Simulation summary

[r2SCAN+rVV10] InSr2O3Br (space group No. 129): net magnetic moment = 0.00 μB per atom
[r²SCAN] RbTl4Cl5 (space group P21): net magnetic moment = 0.00 μB per atom
[r²SCAN] Nb2SrBa3O9 (space group No. 150): net magnetic moment = 0.00 μB per atom
[r2SCAN+rVV10] Mn4RbAs3 (space group No. 123): net magnetic moment = 0.00 μB per atom
[r²SCAN] GaBeNi2Ge (space group No. 156): net magnetic moment = 0.00 μB per atom
[r2SCANh] Li5SbS (space group P4/mmm): net magnetic moment = 0.00 μB per atom
[r2SCAN+U] VLi7F9 (space group No. 8): net magnetic moment = 0.00 μB per atom
[r²SCAN] ordered Zr1.5Ti0.5Cu (space group No. 99): net magnetic moment = 0.00 μB per atom
[r²SCAN] CuAlBr4 (space group P-42c): net magnetic moment = 0.00 μB per atom
[r²SCAN] Ti3LiC2 (space group No. 194): net magnetic moment = 0.00 μB per atom
[r²SCAN] Co6MnW (space group No. 187): net magnetic moment = 0.00 μB per atom
[r2SCAN+U] V2TcO5 (space group C2/c) (remark: the magnetic order is undecided): net magnetic moment = 0.00 μB per atom
[r²SCAN] TlHg2Gd (space group No. 225): net magnetic moment = 0.00 μB per atom
[r²SCAN] Hf3Rb4O8 (space group No. 166): net magnetic moment = 0.00 μB per atom
[r2SCAN+D4] GaOI (space group P4/nmm): net magnetic moment = 0.00 μB per atom
[r2SCAN+D3] rhombohedral graphite (C) (space group R-3m): net magnetic moment = 0.00 μB per atom
[r²SCAN] Ni3PtB (space group Pm-3m): net magnetic moment = 0.17 μB per atom
[r²SCAN] Cs2KAs (space group F-43m): net magnetic moment = 0.00 μB per atom
[r²SCAN] NiLiF4 (space group No. 14) (remark: the magnetic order is undecided): net magnetic moment = 0.17 μB per atom
[r²SCAN] AlLi5S4 (space group No. 11): net magnetic moment = 0.00 μB per atom
[r²SCAN] ordered K0.4Na1.6O (space group No. 12): net magnetic moment = 0.00 μB per atom
[HSEsol] Mg4CsP3 (space group No. 166): net magnetic moment = 0.00 μB per atom
[PBE] Ir3Dy3Sb2 (space group No. 63) (remark: 4f moments left out): net magnetic moment = 0.00 μB per atom
[PBE] ordered Cs0.5K0.5 (space group No. 63): net magnetic moment = 0.00 μB per atom
[r2SCAN+rVV10] Tl2ZnTe2 (space group I-42d): net magnetic moment = 0.00 μB per atom
[r²SCAN] Cr2YO6 (space group No. 162): net magnetic moment = 0.33 μB per atom
[r²SCAN] Gd2IrPt3 (space group R-3m): net magnetic moment = 2.42 μB per atom
[r²SCAN] WTlF7 (space group No. 146): net magnetic moment = 0.00 μB per atom
[r2SCAN+rVV10] HgTl6O4 (space group No. 164): net magnetic moment = 0.00 μB per atom
[rev-vdW-DF2] MoTlBr4 (space group No. 5): net magnetic moment = 0.00 μB per atom
[PBEsol] In3Ni5Mg2 (space group No. 166): net magnetic moment = 0.00 μB per atom
[r²SCAN] CoYB4 (space group No. 63): net magnetic moment = 0.00 μB per atom